We ran r2SCAN+rVV10//rev-vdW-DF2 on the dissociation of adsorbed NH₃ into adsorbed NH₂ and H on Ru(0001) at an EtCp precoverage of 1.9 nm⁻² (lateral cell area: 1.59 nm²) (remark: the same calculation in rev-vdW-DF2 missed its lab check on clean surfaces' barriers; the clean surface's cell may differ in width) and found that its coverage-induced shift of the transition-state energy from its clean-surface value, both relative to the gas phase is 0.33 eV.
We ran optB88-vdW//rev-vdW-DF2 on the reaction Ir(acac)3* → Ir(CH3C(O)CC(CH3)O)(acac)2* + H* on Ir(111) precovered with 23.6 B per nm² (1.61 nm² cell, acac: acetylacetonate) (remark: the same calculation in rev-vdW-DF2 missed its lab check on clean surfaces' barriers; the search may have missed a lower arrangement of the layer; the clean surface's cell may differ in width) and found that its coverage-induced shift of the transition-state energy from its clean-surface value, both relative to the gas phase is 1.44 eV.
When *MoO₂F → *MoO₂ + *F on Mo(110) predosed with oxygen to 10.7 atoms nm⁻² (lateral cell area: 1.12 nm²) is calculated with rev-vdW-DF2 (remark: this method missed its lab check on clean surfaces' barriers; the layer has a lower arrangement that the search missed; the barrier may be too high, as the path starts above the reactants' lowest state; the surface itself rearranges; the layer rearranges into a higher form than its reference, and a lower one may exist), the coverage-induced shift of the transition-state energy from its clean-surface value, both relative to the gas phase is 2.84 eV.
We ran RPBE//rev-vdW-DF2 on the reaction Ni(acac)2* → Ni(acac)* + acac* on Al/Ni-terminated NiAl(110) precovered with 2.4 CH3 per nm² (1.64 nm² cell, acac: acetylacetonate) (remark: only an estimate, as no saddle converged; the clean surface's value is doubtful; it binds differently on the clean surface) and found that its coverage-induced shift of the transition-state energy from its clean-surface value, both relative to the gas phase is 0.95 eV.
When the reaction Rh(acac)(CO)2* → Rh(CO)2* + acac* on Rh(111) precovered with 23.5 B per nm² (1.57 nm² cell, acac: acetylacetonate) is calculated with optB88-vdW//rev-vdW-DF2 (remark: the same calculation in rev-vdW-DF2 missed its lab check on clean surfaces' barriers; the layer has a lower arrangement that the search missed; the saddle has no imaginary mode on a rigid slab; the surface itself rearranges; the search may have missed a lower arrangement of the layer; it binds differently on the clean surface), the coverage-induced shift of the transition-state energy from its clean-surface value, both relative to the gas phase is 0.56 eV.
We ran RPBE//rev-vdW-DF2 on the reaction Cu(acac)2* → Cu(acac)* + acac* on Al-terminated θ-CuAl2(001) precovered with 5.5 C2H5 per nm² (1.83 nm² cell, acac: acetylacetonate) (remark: the surface itself rearranges; the layer rearranges into a higher form than its reference, and a lower one may exist; getting through the layer probably has a higher barrier; it binds differently on the clean surface; the clean surface's value is doubtful) and found that its coverage-induced shift of the transition-state energy from its clean-surface value, both relative to the gas phase is 5.26 eV.